| compound | system | theory | remark | result |
|---|---|---|---|---|
| α-cristobalite SiO2(101) surface with 4.9 single silanols/nm² | etch step (*O)3GeF + HF(g) + H2O(g) → (*O)2GeF2 + *OH + H2O(g) (HF breaking the Ge-O back bond, with H2O as the proton's relay; Ge in place of the reacting Si atom), 1.63 nm² cell | RPBE//r2SCAN+rVV10 | not checked against measurements | co-adsorption energy of both molecules before reaction (negative if bound) -0.78 eV; reaction energy (from the separated reactants to the separated products, at the best site found) 0.05 eV; reaction energy (from the separated reactants to the adsorbed products, before desorption) 0.24 eV |
| Si(111), with one H on each top Si atom | etch step (*Si)3SiH + H2O(g) + H2O(g) → (*Si)2SiH(OH) + *SiH + H2O(g) (H2O breaking the Si-Si back bond, with a second H2O as the proton's relay), 1.15 nm² cell | HSE06-D3(BJ)//r2SCAN+rVV10 | not checked against measurements | co-adsorption energy of both molecules before reaction (negative if bound) -0.46 eV; reaction energy (from the separated reactants to the separated products) 0.24 eV; reaction energy (from the separated reactants to the adsorbed products, before desorption) -0.14 eV; desorption energy of the gaseous product 0.38 eV |
| Si0.5Ge0.5(100)-(2×1) with one H per dimer atom | etch step (*Si)GeF3 + HF(g) + H2O(g) → *SiH + GeF4(g) + H2O(g) (HF breaking the last Ge-Si back bond, with H2O as the proton's relay; once the site has reacted with 2 HF), at a site where one Ge atom starts bonded to F at 1.72, F at 1.74, F at 1.74, Si at 2.39 Å, 1.22 nm² cell | r2SCAN+rVV10 | not checked against measurements; one random arrangement of the alloy | co-adsorption energy of both molecules before reaction (negative if bound) -0.91 eV; reaction energy (from the separated reactants to the separated products) 0.25 eV; reaction energy (from the separated reactants to the adsorbed products, before desorption) 0.09 eV; desorption energy of both gaseous products 0.17 eV |
| GaN(0001), with three Cl for every four top Ga atoms | etch step *GaCl + *N + HF(g) + HF(g) → *GaCl-F + *N-H + HF(g) (HF splitting its H-F bond over GaCl and N, with a second HF as the proton's relay), at a site where one N atom starts bonded to Ga at 1.93, Ga at 1.94, Ga at 1.95, Ga at 1.98 Å, 1.05 nm² cell | HSE06-D3(BJ)//r2SCAN+rVV10 | not checked against measurements; other bonds change too; the polar slab has an unscreened field | co-adsorption energy of both molecules before reaction (negative if bound) -0.89 eV; reaction energy (from the separated reactants to the separated products, at the best site found) 0.53 eV |